Compound, Symmetry, Method, net spin moment [μ_B/atom]
hexagonal Th₂Fe₂In, P-6m2, r²SCAN, 0.0